| compound | case | functional | remark | E_HOMO − E_HOMO(polar Pca2_1 film), anion-aligned [eV] | lowest unoccupied level relative to that of the polar Pca21 film, aligned at the anions [eV] |
|---|---|---|---|---|---|
| Hf0.5Zr0.5O2:Ga (Pca2₁, 6.25% cation-site substitution, 1.56% of O sites vacant for charge balance) | Hf15Zr15Ga2O63 SQS supercell, one configuration, matched to the polar phase's (111) plane at -1% biaxial strain, own lowest-energy orientation | HSE06 on r²SCAN+rVV10 geometries | not checked against measurements | 0.00 | 0.00 |
| antipolar orthorhombic (Pbca) Hf0.5Zr0.5O2 with Mg on 3.12% of the cation sites and compensating vacancies on 1.56% of the O sites | clamped to the polar phase's (111) plane at -3% biaxial strain, in its own lowest orientation, one quasi-random Zr16Hf15MgO63 cell | HSE06 on r²SCAN+rVV10 geometries | not checked against measurements | -0.10 | 0.10 |
| Pca2₁ HfO2 with 6.25% Ti on the cation sites | Hf30Ti2O64 SQS supercell, one configuration, matched to the polar phase's (111) plane at -1% biaxial strain, own lowest-energy orientation | HSE06 on r²SCAN+rVV10 geometries | not checked against measurements | 0.00 | 0.00 |
| antipolar Pbca-HfO2 with 3.12% of the host cations replaced by barium and 1.56% of the oxygen sites left vacant to compensate | Hf31BaO63 SQS supercell, one configuration, matched to the polar phase's (111) plane at +3% biaxial strain, own lowest-energy orientation | HSE06 on r²SCAN+rVV10 geometries | not checked against measurements | -0.01 | 0.10 |
| ZrO2:Gd (Pca2₁, 6.25% cation-site substitution, 1.56% of O sites vacant for charge balance) | Zr30Gd2O63 SQS supercell, one configuration, matched to the polar phase's (111) plane at +2% biaxial strain, own lowest-energy orientation | HSE06 on r²SCAN+rVV10 geometries | not checked against measurements; 4f levels left out | 0.00 | 0.00 |
| lanthanum-doped Hf0.5Zr0.5O2, monoclinic P21/c polymorph, 6.25% cation-site substitution, 1.56% of O sites vacant as compensation | Hf15Zr15La2O63 SQS supercell, one configuration, matched to the polar phase's (111) plane at 0% biaxial strain, own lowest-energy orientation | HSE06 on r²SCAN+rVV10 geometries | not checked against measurements; the monoclinic phase is strongly distorted | -0.02 | -0.06 |
| Sc-doped tetragonal (P42/nmc) Hf0.5Zr0.5O2 with Sc on 6.25% of cation sites and compensating vacancies on 1.56% of O sites | Hf15Zr15Sc2O63 SQS supercell, one configuration, matched to the polar phase's (001) plane at -2% biaxial strain, own lowest-energy orientation | HSE06 on r²SCAN+rVV10 geometries | not checked against measurements | -0.07 | 0.54 |
| antipolar Pbca-ZrO2 with 3.12% of the host cations replaced by magnesium and 1.56% of the oxygen sites left vacant to compensate | Zr31MgO63 SQS supercell, one configuration, matched to the polar phase's (111) plane at +3% biaxial strain, own lowest-energy orientation | HSE06 on r²SCAN+rVV10 geometries | not checked against measurements; the polar phase is strongly distorted | -0.03 | -0.12 |
| Sc-doped tetragonal (P42/nmc) ZrO2 with Sc on 6.25% of cation sites and compensating vacancies on 1.56% of O sites | Zr30Sc2O63 SQS supercell, one configuration, matched to the polar phase's (111) plane at -2% biaxial strain, own lowest-energy orientation | HSE06 on r²SCAN+rVV10 geometries | not checked against measurements | -0.09 | 0.64 |
| strontium-doped ZrO2, monoclinic P21/c polymorph, 3.12% cation-site substitution, 1.56% of O sites vacant as compensation | Zr31SrO63 SQS supercell, one configuration, matched to the polar phase's (111) plane at +3% biaxial strain, own lowest-energy orientation | HSE06 on r²SCAN+rVV10 geometries | not checked against measurements | -0.11 | -0.10 |
| P42/nmc tetragonal Hf0.5Zr0.5O2 containing 6.25% cerium on the metal sites | Hf15Zr15Ce2O64 SQS supercell, one configuration, matched to the polar phase's (001) plane at -2% biaxial strain, own lowest-energy orientation | HSE06 on r²SCAN+rVV10 geometries | not checked against measurements | -0.17 | 0.03 |
| P42/nmc tetragonal ZrO2 containing 6.25% cerium on the metal sites | Zr30Ce2O64 SQS supercell, one configuration, matched to the polar phase's (001) plane at -3% biaxial strain, own lowest-energy orientation | HSE06 on r²SCAN+rVV10 geometries | not checked against measurements | -0.14 | 0.03 |
| ZrO2 in the antipolar Pbca structure with a cation-site Ti doping level of 6.25% | Zr30Ti2O64 SQS supercell, one configuration, matched to the polar phase's (111) plane at 0% biaxial strain, own lowest-energy orientation | HSE06 on r²SCAN+rVV10 geometries | not checked against measurements | -0.10 | -0.16 |
| Hf0.5Zr0.5O2 in the antipolar Pbca structure with a cation-site Si doping level of 6.25% | Hf15Zr15Si2O64 SQS supercell, one configuration, matched to the polar phase's (111) plane at -1% biaxial strain, own lowest-energy orientation | HSE06 on r²SCAN+rVV10 geometries | not checked against measurements | 0.13 | -0.31 |
| Gd-doped tetragonal (P42/nmc) Hf0.5Zr0.5O2 with Gd on 6.25% of cation sites and compensating vacancies on 1.56% of O sites | Hf15Zr15Gd2O63 SQS supercell, one configuration, matched to the polar phase's (001) plane at -1% biaxial strain, own lowest-energy orientation | HSE06 on r²SCAN+rVV10 geometries | not checked against measurements; the tetragonal cell is distorted, and is tetragonal only on average; 4f levels left out | -0.08 | 0.75 |
| P42/nmc tetragonal ZrO2 containing 6.25% germanium on the metal sites | Zr30Ge2O64 SQS supercell, one configuration, matched to the polar phase's (001) plane at 0% biaxial strain, own lowest-energy orientation | HSE06 on r²SCAN+rVV10 geometries | not checked against measurements | -0.14 | 0.34 |
| P42/nmc tetragonal Hf0.5Zr0.5O2 containing 6.25% germanium on the metal sites | Hf15Zr15Ge2O64 SQS supercell, one configuration, matched to the polar phase's (001) plane at -1% biaxial strain, own lowest-energy orientation | HSE06 on r²SCAN+rVV10 geometries | not checked against measurements | -0.12 | 0.38 |
| antipolar Pbca-Hf0.5Zr0.5O2 with 3.12% of the host cations replaced by calcium and 1.56% of the oxygen sites left vacant to compensate | Zr16Hf15CaO63 SQS supercell, one configuration, matched to the polar phase's (001) plane at -2% biaxial strain, own lowest-energy orientation | HSE06 on r²SCAN+rVV10 geometries | not checked against measurements | -0.15 | 0.16 |
| strontium-doped HfO2, monoclinic P21/c polymorph, 3.12% cation-site substitution, 1.56% of O sites vacant as compensation | Hf31SrO63 SQS supercell, one configuration, matched to the polar phase's (001) plane at +1% biaxial strain, own lowest-energy orientation | HSE06 on r²SCAN+rVV10 geometries | not checked against measurements | -0.03 | 0.20 |
| ZrO2 in the antipolar Pbca structure with a cation-site Si doping level of 6.25% | Zr30Si2O64 SQS supercell, one configuration, matched to the polar phase's (111) plane at -1% biaxial strain, own lowest-energy orientation | HSE06 on r²SCAN+rVV10 geometries | not checked against measurements | 0.06 | -0.29 |
| monoclinic (P21/c) HfO2 with Si on 6.25% of the cation sites | clamped to the polar phase's (111) plane at +1% biaxial strain, in its own lowest orientation, one quasi-random Hf30Si2O64 cell | HSE06 on r²SCAN+rVV10 geometries | not checked against measurements; the monoclinic phase is strongly distorted | -0.03 | 0.12 |
| tetragonal (P42/nmc) HfO2 with Ce on 6.25% of the cation sites | clamped to the polar phase's (111) plane at 0% biaxial strain, in its own lowest orientation, one quasi-random Hf30Ce2O64 cell | HSE06 on r²SCAN+rVV10 geometries | not checked against measurements | -0.19 | 0.07 |
| HfO2:Al (Pca2₁, 6.25% cation-site substitution, 1.56% of O sites vacant for charge balance) | Hf30Al2O63 SQS supercell, one configuration, matched to the polar phase's (111) plane at -2% biaxial strain, own lowest-energy orientation | HSE06 on r²SCAN+rVV10 geometries | not checked against measurements; the polar phase is strongly distorted; the best-oriented polar phase is strongly distorted | 0.00 | 0.00 |
| antipolar orthorhombic (Pbca) Hf0.5Zr0.5O2 with Y on 6.25% of the cation sites and compensating vacancies on 1.56% of the O sites | clamped to the polar phase's (111) plane at +1% biaxial strain, in its own lowest orientation, one quasi-random Hf15Zr15Y2O63 cell | HSE06 on r²SCAN+rVV10 geometries | not checked against measurements | -0.09 | 0.10 |
| polar orthorhombic (Pca21) HfO2 | clamped to the polar phase's (011) plane at +2% biaxial strain, in its own lowest orientation | HSE06 on r²SCAN+rVV10 geometries | not checked against measurements | 0.00 | 0.00 |
| antipolar orthorhombic (Pbca) HfO2 with Ca on 3.12% of the cation sites and compensating vacancies on 1.56% of the O sites | clamped to the polar phase's (111) plane at +1% biaxial strain, in its own lowest orientation, one quasi-random Hf31CaO63 cell | HSE06 on r²SCAN+rVV10 geometries | not checked against measurements | -0.08 | 0.29 |
| antipolar Pbca-ZrO2 with 3.12% of the host cations replaced by barium and 1.56% of the oxygen sites left vacant to compensate | Zr31BaO63 SQS supercell, one configuration, matched to the polar phase's (001) plane at +1% biaxial strain, own lowest-energy orientation | HSE06 on r²SCAN+rVV10 geometries | not checked against measurements | -0.08 | 0.01 |
| antipolar Pbca-Hf0.5Zr0.5O2 with 6.25% of the host cations replaced by aluminum and 1.56% of the oxygen sites left vacant to compensate | Hf15Zr15Al2O63 SQS supercell, one configuration, matched to the polar phase's (111) plane at -2% biaxial strain, own lowest-energy orientation | HSE06 on r²SCAN+rVV10 geometries | not checked against measurements; the polar phase is strongly distorted | 0.14 | -0.08 |
| polar orthorhombic (Pca21) Hf0.5Zr0.5O2 with Ti on 6.25% of the cation sites | clamped to the polar phase's (111) plane at +1% biaxial strain, in its own lowest orientation, one quasi-random Hf15Zr15Ti2O64 cell | HSE06 on r²SCAN+rVV10 geometries | not checked against measurements | 0.00 | 0.00 |
| tetragonal Hf0.5Zr0.5O2 (P42/nmc) | Hf16Zr16O64 SQS supercell, one configuration, matched to the polar phase's (111) plane at -1% biaxial strain, own lowest-energy orientation | HSE06 on r²SCAN+rVV10 geometries | not checked against measurements | -0.14 | 0.05 |
| tetragonal (P42/nmc) ZrO2 co-doped with 6.25 at.% Y and 6.25 at.% Nb (cation basis) | Zr28Y2Nb2O64 SQS supercell, one configuration, matched to the polar phase's (001) plane at -2% biaxial strain, own lowest-energy orientation | HSE06 on r²SCAN+rVV10 geometries | not checked against measurements | -0.09 | 0.02 |